Simulation summary

Formula & Symmetry & System & Theory & Remark & Result & lab value \\
\hline
iron ruthenium bromide (FeRuBr6) & No. 12 & - & PBE+U & the magnetic order is undecided & maximum local magnetic moment 3.60 μ_B; saturation magnetic polarisation J_s 0.00 T; magnitude of the spin polarisation of the Fermi-level density of states 0.0 %; energy change from FM to the most stable non-FM ordering -1 meV per magnetic atom & - \\
chromium niobium oxide (CrNbO4) & No. 109 & - & r2SCAN & - & V/N 10.9 A^3/atom & - \\
tantalum aluminum boride (Ta5Al3B) & No. 193 & - & PBE & - & mass per unit volume 11.63 g/cm^3; E_hull (compound itself excluded from the hull) -2 meV/atom; E_coh 6.75 eV/atom; total DOS at the Fermi energy 0.27 per eV per atom & - \\
Cs2NaRuCl6 & P-3m1 & - & r2SCAN & - & theoretical E_g 0.58 eV & - \\
barium arsenide (Ba4As3) & No. 220 & - & r2SCAN+rVV10 & - & mass per unit volume 5.28 g/cm^3; E_hull (compound itself excluded from the hull) 42 meV/atom; E_coh 3.91 eV/atom; total DOS at the Fermi energy 1.16 per eV per atom & - \\
NbVO2F4 & P1 & - & r2SCAN+rVV10 & - & formation energy from the elements -3.19 eV/atom & - \\
perovskite TmCoO3 & - & - & PBE & - & shear elastic modulus 98 GPa; tensile modulus 254 GPa & - \\
Au5Hg2P6 & C2/m & - & r2SCAN+rVV10 & - & shear elastic modulus 28 GPa; tensile modulus 76 GPa & - \\
Na4SiO4 & P-421c & - & r2SCAN & - & mass per unit volume 2.78 g/cm^3; E_hull (compound itself excluded from the hull) 50 meV/atom; E_coh 4.49 eV/atom & Na4SiO4 (β (low temperature)): density 2.58 g/cm³ \\
Ag2GaBS4 & No. 82 & - & r2SCAN & - & V/N 18.8 A^3/atom & - \\
LiMg2Rh2Sb & Amm2 & - & r2SCAN & - & V/N 16.3 A^3/atom & - \\
GaAl3P4 & P63mc & - & r2SCANh & - & total magnetic moment per atom 0.00 μB/atom & - \\
potassium molybdenum sulfide (K2Mo3S13) & No. 8 & - & r2SCAN & - & mass per unit volume 2.76 g/cm^3; E_hull (compound itself excluded from the hull) 70 meV/atom; E_coh 3.86 eV/atom & - \\
LiDyS2 & P-3m1 & - & vdW-DF3-opt2 & - & V/N 20.2 A^3/atom & - \\
GeS2Br6F6 & No. 205 & - & r2SCAN+D4 & - & theoretical E_g 3.06 eV & - \\
iron fluoride (FeF3) & No. 204 & - & r2SCAN+U & - & maximum local magnetic moment 4.08 μ_B; saturation magnetic polarisation J_s 0.00 T; energy change from FM to the most stable non-FM ordering -147.5 meV per magnetic atom & FeF3 (R-3c): saturation magnetisation 0.00402 T (300 K, weak ferromagnetic moment); FeF3 (pyrochlore, Fd-3m): ordered moment 3.32 μB (for Fe, neutron diffraction) \\
VO2 & Pca21 & transition: Curie & PBE+U linear response & - & linear-response Curie–Weiss temperature Θ_CW 318 K; magnon band width W_mag (linear-response method) 302 meV; magnon stiffness (linear response) 278 meV Å² & VO2 (phase not stated): Curie-Weiss temperature -629 K (metallic phase above 340 K, magnetic susceptibility) \\
beryllium aluminum fluoride (BeAlF5) & No. 85 & - & r2SCAN & - & V/N 9.8 A^3/atom & - \\
calcium platinum boride (CaPt2B) & No. 180 & - & PBE & - & shear elastic modulus 40.6 GPa; tensile modulus 111 GPa & - \\
cobalt iron oxide (CoFe5O8) & No. 12 & - & r2SCAN+U & - & theoretical E_g^dir 0.57 eV & - \\
potassium silver chromium fluoride (KAgCrF6) & No. 10 & - & r2SCAN+U & - & maximum local magnetic moment 2.37 μ_B; saturation magnetic polarisation J_s 0.00 T; energy change from FM to the most stable non-FM ordering -34 meV per magnetic atom & - \\
titanium niobium oxide (TiNb3O6) & No. 148 & - & PBE & - & V/N 13.3 A^3/atom & - \\
lead manganese oxide (PbMn2O4) & No. 11 & - & r2SCAN+U+rVV10 & - & maximum local magnetic moment 3.34 μ_B; saturation magnetic polarisation J_s 0.00 T; energy change from FM to the most stable non-FM ordering -24 meV per magnetic atom & - \\
Zr8H9 & R32 & - & r2SCAN & - & V/N 12.1 A^3/atom & - \\
thorium titanium nitride (ThTi2N4) & No. 11 & - & r2SCAN & - & mass per unit volume 6.95 g/cm^3; E_hull (compound itself excluded from the hull) 40 meV/atom; E_coh 6.64 eV/atom & - \\
CsB2F7 & No. 18 & - & PBE & - & V/N 18.5 A^3/atom & - \\
manganese rhodium arsenide (Mn3Rh4As) & No. 229 & - & r2SCAN & - & total magnetic moment per atom 1.76 μB/atom & - \\
B6O & No. 166 & - & r2SCAN & - & total magnetic moment per atom 0.00 μB/atom & - \\
zinc-blende GaN & - & - & PBE & - & formation energy from the elements -0.44 eV/atom & GaN (P63mc): formation enthalpy -37.7 kcal/mol, or -0.817 eV/atom (standard heat of formation extracted from N2 equilibrium pressure curve, equilibrium N2 pressure) \\
BaPt intermetallic & No. 221 & - & PBE & - & total magnetic moment per atom 0.00 μB/atom & - \\
lithium gallium sulfide (LiGaS2) & No. 122 & - & r2SCAN & - & mass per unit volume 2.93 g/cm^3; E_hull (compound itself excluded from the hull) -116 meV/atom; E_coh 3.77 eV/atom & LiGaS2 (Pna21): density 2.94 g/cm³ (calculated X-ray density) \\
spinel Co3S4 & - & - & PBE & - & total magnetic moment per atom 0.00 μB/atom & - \\